Simulation summary

* Ba-Sr-Mg-Ca compound Ba6Sr2MgCa3 [#44]: PET-OMAD-S (machine-learned potential) B0 10 GPa
* Na-Ba-Bi compound NaBaBi [#216]: vdW-DF-C09 B0 23 GPa